Calculated properties

| crystal | system | method | remark | result |
|---|---|---|---|---|
| O vacancy with added 2 H near the interface of SiO2 on Si(001) (model 2) | 0.8 Å into the Si from interface 1 | HISS | one site in one model; not checked against measurements | energy of the passivation reaction with respect to free H₂ molecules, for a Fermi level at the center of the Si bandgap (negative values exothermic) -0.16 eV |
| C dangling bond with three Si neighbors and an added H atom near the 4H-SiC(0001)/Al₂O₃ interface | 1.0 Å into the 4H-SiC from interface 2, the C face, (000-1), of 4H-SiC against Al2O3 | HISS | one site in one model; a lower structure may be missing; a lower state of another sort isn't counted; the same calculation in HSE06 missed its lab check | reaction energy ΔE for passivation with H₂ molecules as the atom reservoir (ΔE < 0 if exothermic, EF at midgap in 4H-SiC) -2.02 eV |
| O vacancy decorated with 2 H atoms in the interfacial region of Si₄O₅N₂ on Si(001) | 0.6 Å into the Si from interface 2 | r2SCAN | one site in one model; a nearby site is lower; a lower state of another sort isn't counted; not checked against measurements | energy of the passivation reaction with respect to free H₂ molecules, for a Fermi level at the center of the Si bandgap (negative values exothermic) 0.05 eV |
| missing O atom with added H near the Al₂O₃-on-As-terminated-GaAs(001) interface | 1.8 Å into the amorphous Al2O3 from interface 1, the upper As-terminated (001) face of GaAs against Al2O3 | r2SCAN | one site in one model; not checked against measurements | passivation reaction energy relative to H₂ molecules, with the Fermi level at GaAs midgap (negative if exothermic) -0.32 eV |
| In on Si's site with added H near the interface of pseudomorphic Si0.75Ge0.25 on Si(001) | 3.4 Å into the Si from interface 1 | r2SCAN | one site in one model; not checked against measurements | passivation reaction energy relative to H₂ molecules, with the Fermi level at Si₀.₇₅Ge₀.₂₅ midgap (negative if exothermic) 0.65 eV |
| O on N's site with added H near the interface of Al2O3 on GaN(0001) | 0.9 Å into the GaN from interface 1, the Ga face, (0001), of GaN against Al2O3 | HISS | one site in one model; not checked against measurements | passivation reaction energy relative to H₂ molecules, with the Fermi level at GaN midgap (negative if exothermic) 0.05 eV |
| interfacial N dangling bond backed by three Ga, with H added, in Si₃N₄/GaN(11̄00) | 0.8 Å into the GaN from interface 1 | r2SCAN | one site in one model; the carrier is trapped on other atoms nearby; a lower structure may be missing; not checked against measurements | passivation reaction energy relative to H₂ molecules, with the Fermi level at GaN midgap (negative if exothermic) -2.23 eV |